Cr6AlGe [No. 200]
functional: HSE06
calculated E_gap: 0.00 eV

NbIr2Cu [I4/mmm]
functional: HSE06
calculated E_gap: 0.00 eV